According to r2SCAN+rVV10, a free-standing (101) film of 8 cation layers cut from polar orthorhombic (Pca21) HfO2 (polar axis c, with 1 H2O taken up on each face and 1 × (H⁺ taken off on the positive face and H⁺ added on the negative face) per 36 Å² cell) (remark: not checked against measurements) has a tensile (+) or compressive (−) surface stress along the cell's 5.01 Å axis of 0.54 N/m, a surface stress σs perpendicular to the 5.01 Å cell vector (negative if compressive) of 5.06 N/m and a magnitude of the shear component of the surface stress along the 5.01 Å axis of 0.83 N/m.